First-principles data

* gaseous IrCp(CO), name: carbonyl(cyclopentadienyl)iridium: B2GP-PLYP-D3(BJ)//ωB97X-D3(BJ) (remark: the singlet is spin-contaminated, so the true gap may differ much; a ground state's spin is unsure) relative electronic energy of the singlet (triplet = 0) 0.03 eV